Formula, Space group, Case, Theory, Remark, Result
LaO4ScZn, I4mm, -, CHGNet 0.3.0 (machine-learned potential), without LO-TO splitting, highest zone-center phonon 732 cm⁻¹
HfMnW, Imma, -, DFT (PBE), -, magnetic moment 0.25 μB per atom
CdPb3SSe3, R3m, biaxially strained by +2% in the (0001) plane, DFT (PBEsol), -, strain normal to the (0001) plane -2.289 %
NaAlSi, P4/nmm, +1% biaxial strain in the (110) plane, PET-OMat-S (machine-learned potential), without LO-TO splitting, highest zone-center phonon 372 cm⁻¹
CdMg2O3, Immm, biaxially strained by +3% in the (001) plane, DFT (PBEsol), -, lattice constant a 3.178 Å; lattice constant b 4.581 Å; lattice constant c 9.214 Å; density 5.175 g/cm³; mean distance to the nearest neighbour 2.145 Å; shortest distance from Cd to its first shell of neighbours 2.290 Å
IrNiSi2, Pmn21, "[100], [001] shear strain component = +0.75%", DFT (LDA), -, density of states within about 0.2 eV of the Fermi level 0.179 states/eV per atom; energy relative to the unstrained cell 0.283 meV/atom; shear stress 0.926 GPa
GeNi2PdSi4, Pm, -, DFT (PBE), -, volume 15.1 Å³ per atom
IrLi2O6Os, R-3, biaxially strained by -3% in the (0001) plane, RPBE, -, theoretical band gap 0.00 eV
HfO8TiZr2, Pm, biaxially strained by -1.2% in the (001) plane, WC, -, theoretical band gap 3.04 eV
BaHfO6RuSr, F-43m, -, HSEsol, -, magnetic moment 0.20 μB per atom
Cl2P2PtZr, Pm, -, PBE+D3(BJ), -, shortest distance from P to its first shell of neighbours 2.283 Å; longest distance from P to its first shell of neighbours 2.737 Å
Cd5MgS6, P31m, under uniaxial strain of +1% in the [0001] direction, PET-OMat-S (machine-learned potential), -, "energy relative to the unstrained cell 0.466 meV/atom; uniaxial stress, positive in tension 0.609 GPa"
InLiO6Sn2, Pmm2, -, DFT (PBEsol), -, longest distance from O to its first shell of neighbours 2.286 Å
ordered Mg0.5Cd0.5S, R3m, -, hybrid DFT (HSE06), -, theoretical smallest direct gap 2.916 eV
AlMnNi, P63/mmc, -, PET-OMat-S (machine-learned potential), -, volume 12.5 Å³ per atom
TaReSi, Ima2, +0.5% biaxial strain in the (100) plane, DFT (PBEsol), -, "density of states within about 0.4 eV of the Fermi level 0.481 states/eV per atom; energy relative to the unstrained cell 0.794 meV/atom; mean in-plane stress, positive in tension 1.598 GPa"
Ge4SSeTe2, -, free-standing 2D crystal, hybrid DFT (HSE06), -, theoretical smallest direct gap 1.124 eV
Mn2O6TiZr, R3, biaxially strained by +3.6% in the (0001) plane, hybrid DFT (HSE06), not the ground state, largest spin moment on one atom 4.574 μB
TaVO5, Pmc21, -, DFT (LDA), doubtful: it includes the strain energy of another functional's geometry, formation energy -2.98 eV per atom
PtSTe, R3m, -, r2SCAN+rVV10, doubtful: it includes the strain energy of another functional's geometry, formation energy -0.04 eV per atom
ordered Ge0.25Si0.75, Cmcm, under uniaxial strain of +3% in the [001] direction, GFN1-xTB (tight binding), -, theoretical smallest direct gap 0.239 eV
ordered Nb0.5Ta0.5B, P4/mmm, -, PET-MAD-S 1.6 (machine-learned potential), -, shear modulus (Hill average) 145.7 GPa; Young's modulus (Hill average) 363.7 GPa; elastic constant C11 428.1 GPa; elastic constant C12 198.1 GPa; elastic constant C13 99.24 GPa; elastic constant C33 517.7 GPa
CoAgCu2, Pmm2, -, r2SCAN+rVV10, -, density of states within about 0.2 eV of the Fermi level 0.864 states/eV per atom; mean Fermi velocity 2.937 10⁵ m/s; spin polarisation near the Fermi level -65.38 %; largest spin moment on one atom 1.809 μB
Al2InN3, P-3m1, -2% biaxial strain in the (0001) plane, HSE06@PBE, -, theoretical band gap 3.70 eV